formula; symmetry; theory; result
C15H10Cl2N2O2; P-1; r2SCAN+rVV10; "electrons per atom (filled shells, N 2p) 3.2; band centre from the valence band top (filled shells, N 2p) -5.69 eV; electrons per atom (filled shells, Cl 3p) 5.0; band centre from the valence band top (filled shells, Cl 3p) -3.35 eV"
Y3WO6(BO3); P63, #173; DFT-r2SCAN; "electrons per atom (filled shells, O 2p) 4.9; band centre from the valence band top (filled shells, O 2p) -2.07 eV"
La2YIn; P4/mmm, #123; DFT-r2SCAN; "electrons per atom (filled shells, In 5s) 1.2; band centre from the Fermi level (filled shells, In 5s) -5.28 eV; electrons per atom (filled shells, In 5p) 2.3; band centre from the Fermi level (filled shells, In 5p) -1.31 eV"
Ca3PdIn3Si2; P-62m, #189; DFT-r2SCAN; "electrons per atom (filled shells, Si 3p) 3.6; band centre from the Fermi level (filled shells, Si 3p) -2.07 eV"
C9H9BN6O3; P63/m, #176; r2SCAN+rVV10; "electrons per atom (filled shells, O 2p) 5.0; band centre from the valence band top (filled shells, O 2p) -3.98 eV; electrons per atom (filled shells, N 2p) 3.4; band centre from the valence band top (filled shells, N 2p) -5.47 eV"
Hf3Zr3CuSb2; P-62m; DFT-r2SCAN; "electrons per atom (filled shells, Hf 5d) 3.2; band centre from the Fermi level (filled shells, Hf 5d) -1.77 eV; electrons per atom (filled shells, Zr 4d) 3.2; band centre from the Fermi level (filled shells, Zr 4d) -1.67 eV; electrons per atom (filled shells, Cu 3d) 9.5; band centre from the Fermi level (filled shells, Cu 3d) -3.78 eV"
YScInGa; F-43m, #216; DFT-r2SCAN; "electrons per atom (filled shells, Y 4d) 2.3; band centre from the Fermi level (filled shells, Y 4d) -2.40 eV; electrons per atom (filled shells, Sc 3d) 1.8; band centre from the Fermi level (filled shells, Sc 3d) -1.60 eV; electrons per atom (filled shells, In 5s) 1.2; band centre from the Fermi level (filled shells, In 5s) -6.13 eV"
YCo2GeN; Cmcm, #63; DFT-r2SCAN; "electrons per atom (filled shells, Y 4d) 1.9; band centre from the Fermi level (filled shells, Y 4d) -3.24 eV; electrons per atom (filled shells, Co 3d) 7.8; band centre from the Fermi level (filled shells, Co 3d) -2.13 eV; electrons per atom (filled shells, Ge 4s) 1.4; band centre from the Fermi level (filled shells, Ge 4s) -9.73 eV"
Ca2Ir3AuGe4; P-4m2, #115; DFT-r2SCAN; "electrons per atom (filled shells, Ir 5d) 8.2; band centre from the Fermi level (filled shells, Ir 5d) -2.97 eV; electrons per atom (filled shells, Au 5d) 9.6; band centre from the Fermi level (filled shells, Au 5d) -5.67 eV; electrons per atom (filled shells, Ge 4s) 1.5; band centre from the Fermi level (filled shells, Ge 4s) -9.41 eV"
Cs3AlF6; R-3; DFT-r2SCAN; "electrons per atom (filled shells, Cs 5p) 5.9; band centre from the valence band top (filled shells, Cs 5p) -4.93 eV; electrons per atom (filled shells, Al 3p) 0.5; band centre from the valence band top (filled shells, Al 3p) -2.46 eV; electrons per atom (filled shells, F 2p) 5.8; band centre from the valence band top (filled shells, F 2p) -1.09 eV"
LaPd9Cu3; C2/m; DFT-r2SCAN; "electrons per atom (filled shells, Cu 3d) 9.7; band centre from the Fermi level (filled shells, Cu 3d) -2.26 eV"
ZrSn2F8; C2/m, #12; r2SCAN+rVV10; "electrons per atom (filled shells, F 2p) 5.6; band centre from the valence band top (filled shells, F 2p) -4.30 eV"